Computed values

- ScAlInN3 (space group Cc): MACE-MPA-0 (machine-learned potential) polycrystalline shear wave velocity 3.377 km s⁻¹, elastic Debye temperature θD 472.2 K
- ZnCd7S2Se2Te4 (space group Pm): Stillinger-Weber (force field) polycrystalline shear wave velocity 2.146 km s⁻¹, elastic Debye temperature θD 231.2 K
- Al₃Hf₈Ge (space group P422): PET-OMat-S (machine-learned potential) polycrystalline shear wave velocity 2.363 km s⁻¹, elastic Debye temperature θD 288.1 K
- Mg₆Te₅Se (space group P31m): MACE-MPA-0 (machine-learned potential) polycrystalline shear wave velocity 1.902 km s⁻¹, elastic Debye temperature θD 197.9 K
- RuTi₂Sr₃O₉ (space group P3̄m1): r2SCAN polycrystalline shear wave velocity 4.400 km s⁻¹, elastic Debye temperature θD 636.6 K
- TiSc₂SiO₇ (space group Cm): MACE-MPA-0 (machine-learned potential) polycrystalline shear wave velocity 4.193 km s⁻¹, elastic Debye temperature θD 599.4 K
- AgLiNa₃Cl₃Br₂ (space group Imm2): PBEsol polycrystalline shear wave velocity 1.989 km s⁻¹, elastic Debye temperature θD 236.3 K
- Fe₄SrBaP₃Br₃ (space group Amm2): PET-OMat-S (machine-learned potential) polycrystalline shear wave velocity 1.844 km s⁻¹, elastic Debye temperature θD 216.1 K
- FeCu5PtNi (space group Amm2): PET-OMat-S (machine-learned potential) polycrystalline shear wave velocity 2.296 km s⁻¹, elastic Debye temperature θD 332.6 K
- Al₂RhIrRu₂Ti₂ (space group I4mm): PET-MAD-S 1.6 (machine-learned potential) polycrystalline shear wave velocity 3.378 km s⁻¹, elastic Debye temperature θD 463.2 K
- Sr₃BaF₄Cl₄ (space group I4mm): SevenNet-l3i5 (machine-learned potential) polycrystalline shear wave velocity 2.224 km s⁻¹, elastic Debye temperature θD 266.3 K
- In₂AlY (space group P4/mmm): PBE polycrystalline shear wave velocity 2.257 km s⁻¹, elastic Debye temperature θD 262.1 K